Q: What does LDA give for Ca-doped SrTiO3 perovskite (7 Ca replacing Sr per 8 f.u.) (single SQS realization in space group Pm, no external stress, a ≤ b ≤ c in the pseudocubic frame) (remark: not checked against measurements; functionals disagree on how polar it is; omits the quantum motion that keeps real SrTiO3 non-polar; includes local shifts around the defects)?
A: The mean polar displacement Δ_Ti along a is 0.000 Å, the average b-axis polar displacement of titanium atoms is 0.007 Å and the avg. Ti polar shift ∥ c is 0.015 Å.

Q: What does HSE06 (relaxed in HSE06) give for interstitial H in amorphous In-Zn oxide (In:Zn = 2:1) (mean over sites) (remark: a learned potential made the glass; not checked against measurements)?
A: The minimum single-hop proton migration barrier to another O, q = +1 is 0.74 eV.

Q: What does r2SCAN on r2SCAN+rVV10 geometries give for a Zr atom (in C9H17N2O3Zr; bonded to 2 N and 3 C, and to 2 O of the surface) of the adsorbed product of the step O-Zr(C5H5)(NMe2)2* + O3 → O-Zr(NMe2)2(C5H5O3)* (earlier: ZrCp(NMe2)3 binds at O-H and loses NMe2 as HNMe2) on ZrO2(-111) (monoclinic, hydroxylated, bridging OH at 4.5 nm⁻²) (adsorption density 0.75 nm⁻²) (remark: the product may have lower forms)?
A: The net Bader charge of the zirconium atom in the ground state is 2.33 e, the atoms-in-molecules (AIM) charge on Zr with the core vacancy present and its charge counted is 2.23 e and the extra electrons in the adsorbate's Bader volumes with the core hole relative to the ground state (overestimate of charge transfer) is 0.40.

Q: What does transition-state theory on r2SCAN+rVV10 give for the reaction EtSH → SEt* + H* (by S-H scission; EtSH = ethanethiol) on bare copper(111) (0.88 nm² slab cell, gas phase at 10 Pa) (remark: this method missed its lab check on sticking probabilities)?
A: The Arrhenius activation energy referenced to the adsorbed state at 250 °C is 0.27 eV, the base-10 logarithm of the Arrhenius A factor for reaction from the adsorbed precursor state in s⁻¹ at 250 °C is 13.0, the common logarithm of the forward reaction rate coefficient (per second, from the adsorbed state) at 250 °C is 10.4, the log10 kr (reverse reaction, kr in s⁻¹) at 250 °C is 2.6 and the base-10 logarithm of the reactive sticking coefficient, 250 °C is 0.0.

Task: estimate the r2SCAN+rVV10 result for an unsupported 2-cation-layer Hf0.5Zr0.5O2 (001) slab cleaved from the monoclinic P21/c phase (Hf/Zr alternating plane by plane, lateral cell relaxed, areas of the unrelaxed cut, unpassivated) (remark: not checked against measurements; the film left that phase as it relaxed, and what it became depends on the search; the k-mesh can miss a band edge).
Answer: ionisation energy (mean of both faces) 8.65 eV, EA (average of both surfaces) 3.34 eV and calculated energy gap (counting any surface states) 5.3 eV

Task: estimate the HSE06 on r2SCAN geometries result for an O atom (bonded to 3 In; 3.52 Å from the defect) at interstitial H (charge -1; as H on metal; nearest metals In at 1.9 Å, In at 2.1 Å, Ga at 3.1 Å, Zn at 3.3 Å and Zn at 3.5 Å) in amorphous InGaZnO4 of low density (5.24 g/cm³) (remark: such values missed their lab check; a learned potential made the glass; usually not the lowest form at this charge).
Answer: ¹⁷O quadrupole coupling constant (C_Q) 5.12 MHz

Task: estimate the rev-vdW-DF2 result for CH3C(O)2CHC(CH3)O* → acac* + O* on the Co(0001) surface (acac: acetylacetonate) (remark: this method missed its lab check).
Answer: Ea from the adsorbed reactant 0.10 eV

Task: estimate the r2SCAN result for the Se_Si defect in diamond cubic silicon (total magnetic moment 1 μB for q = +1 and 0 μB for q = 0).
Answer: mass-weighted structural difference ΔQ = (Σ mi ΔR_i²)^½ between charge states +1 and 0 0.32 amu^½ Å and largest atomic displacement between the +1 and 0 charge states 0.02 Å

Q: What does HSE06 (relaxed in HSE06) give for interstitial H in amorphous In-Zn oxide (In:Zn = 1:5) (mean over samples, Fermi level at the conduction band minimum, against ½H2) (remark: a learned potential made the glass; the activation energy is too high, to judge by measurements)?
A: The E_form,min + E_mig (long-range), charge +1 is 0.10 eV.

Task: estimate the one-shot HSE06 on r2SCAN+rVV10 orbitals and geometries result for a freestanding (101)-oriented tetragonal HfO2 (P42/nmc) thin film with a thickness of 5 cation layers (5 adsorbed H2O per face per 45 Å² surface unit cell, indices based on a 3.6 × 3.6 × 5.2 Å unit cell) (remark: not checked against measurements; it may have no barrier to the lower form; some molecules are loosely bound and turn easily; sensitive to the arrangement of H; only metastable).
Answer: change in ionization potential relative to the bare film (from the bulk VBM, averaged over both surfaces) -0.58 eV

Task: estimate the r2SCAN result for an extra Sn atom in amorphous SiOₓ with x = 1.5 (charge +2, mean over cells' lowest sites) (remark: this method missed its lab check; the glass is a bond-switching model).
Answer: distance from Sn to its nearest neighbor 2.30 Å

Q: What does PBE0-D3(BJ) on r2SCAN+rVV10 geometries give for one Kr atom in HfSiO4 in non-crystalline form (diffusion bottleneck of a single cell, in an Hf4Si2O6 ring, centered 2.04 Å from the closest atom of the guest-free glass, closest contact d(Kr–O) = 2.67 Å) (remark: not checked against measurements; a learned potential made the glass; the top is approximate, as no saddle converged)?
A: The permeation barrier (highest point on the lowest-barrier path through the glass, relative to the free gas) is 2.06 eV and the overall diffusion barrier along the optimal minimum-energy path (MEP) through the glass, referenced to the lowest-energy site is 2.44 eV.

Task: estimate the RPBE//r2SCAN+rVV10 result for the etch step CHF3(g) → CHF2 (on 1 S) + F (on 2 Mo) (CHF3 breaking its C-F bond) on monolayer MoS2, with one top S in 16 missing (1.40 nm² slab cell) (remark: not checked against measurements; its electronic state is in doubt).
Answer: activation energy Ea, referenced to the adsorbed state 2.00 eV, TS energy relative to separated reactants 2.12 eV, activation energy of the reverse reaction, measured from an intermediate 0.43 eV and Ea,overall (largest rise from any state to a later one) 2.12 eV

Task: estimate the PBE0-D3(BJ)//ωB97X-D3(BJ) result for gaseous WCl3Br⁻ (quartet, anion of: bromotrichlorotungsten) (remark: the doublet is spin-contaminated, so the true gap may differ much).
Answer: ΔE_elec (doublet − quartet) 0.35 eV

Task: estimate the r2SCAN result for O_i–O_i in sapphire (alumina) (charge 0, C2 symmetry, local vibrational mode: the 4th highest of 4 found about its light atoms, mostly of atoms other than the defect's O and O) (remark: its lab check passed, but had no case like this; the structure may be metastable in r2SCAN; may lie within the host's longitudinal optical band).
Answer: mode frequency (harmonic) 916 cm-1 and harmonic mode frequency ω (¹⁸O/¹⁸O defect instead of ¹⁶O/¹⁶O) 914 cm-1

Q: What does r2SCAN give for a-InGaO_x (In:Ga = 1:2) (remark: a learned potential made the glass)?
A: The fraction of O atoms with coordination number 2 is 1 %, the fraction of O atoms with coordination number 3 is 75 % and the fraction of O atoms with coordination number 4 is 24 %.

Task: estimate the ωB97M-V//r2SCAN+rVV10 result for SiMe2(NMe2)2 adsorbed on bare anatase TiO2(101) (coverage 0.86 per nm², intact) (remark: not checked against measurements).
Answer: E_slab+ads − E_slab − E_ads,free -1.67 eV

Q: What does a collision-limit estimate on r2SCAN-D4//PBE0-D3(BJ) with Lindemann falloff give for the gas-phase reaction Al(iPr-amd)Cl2 → Al(CH3CH(CH3)NC(CH3)NCHCH3)Cl2 + CH3 (iPr-amd: N,N'-diisopropylacetamidinate) (remark: not checked against measurements)?
A: The upper-limit log10 k (k in s⁻¹) at 300 °C with 100 Pa of N2 as bath gas is -6.4.

Task: estimate the ωB97X-D3(BJ) result for gaseous SbFCl⁻ (singlet, anion of: chlorofluoroantimony) (remark: a ground state's spin is unsure).
Answer: zero-point vibrational energy 0.060 eV

Task: estimate the harmonic transition-state theory on RPBE//rev-vdW-DF2 result for Al–ligand bond cleavage in Al(N(CH3)2)2* yielding Al(N(CH3)2)* and N(CH3)2* on the Al/Sc-terminated Al3Sc(111) slab.
Answer: base-10 logarithm of the forward reaction rate constant in s⁻¹ at 200 °C 7.8, base-10 logarithm of the forward reaction rate constant in s⁻¹ at 300 °C 8.8, base-10 logarithm of the forward reaction rate constant in s⁻¹ at 400 °C 9.6 and log10 kb (s⁻¹ per site, unit coverages) at 300 °C 10.2

Task: estimate the LDA result for wurtzite AlN with Ca on 16.7% of the cation sites and Zr on 16.7% of the cation sites ((0001) film at +1% biaxial strain, one quasi-random Al32Ca8Zr8N48 cell, single domain) (remark: not checked against measurements).
Answer: piezoelectric tensor component e33 2.34 C m⁻², piezoelectric tensor component e31 -0.71 C m⁻², piezoelectric tensor component e15 -0.28 C m⁻² and effective thin-film piezoelectric coefficient e31,f -2.19 C m⁻²

Q: What does rev-vdW-DF2 give for atomic Al adsorbed on Al/Ni-terminated NiAl(110) precovered with 12.2 Al per nm² (1.64 nm² cell) (remark: this method missed its lab check on clean surfaces; the surface itself rearranges; the clean surface's cell may differ in width)?
A: The ΔE_ads relative to the clean surface (positive = weaker adsorption) is -0.47 eV.

Task: estimate the RPBE//r2SCAN+rVV10 result for an inhibitor layer of butylamine (bound by BuNH2 → C4H10N* + ½ H2) on bare ruthenium(0001) (in-plane cell area 1.57 nm²) (remark: r2SCAN+rVV10 missed its lab check on layers' densities and losses).
Answer: reaction energy per molecule for raising the grafting density from 0 to 0.6 nm⁻² 0.30 eV, reaction energy per molecule for raising the grafting density from 0.6 to 1.3 nm⁻² 0.49 eV, reaction energy per molecule for raising the grafting density from 1.3 to 1.9 nm⁻² 0.86 eV, reaction energy per molecule for raising the grafting density from 1.9 to 2.5 nm⁻² 1.17 eV and reaction energy per molecule for raising the grafting density from 2.5 to 3.2 nm⁻² 1.68 eV

Task: estimate the B2GP-PLYP-D3(BJ)//ωB97X-D3(BJ) result for the gas-phase ion-pair formation e⁻ + Si(NMe2)(OMe) → Si(NMe2)⁺ + OCH3⁻ + e⁻ (remark: not checked against measurements).
Answer: thermodynamic threshold (T = 0 K) 9.41 eV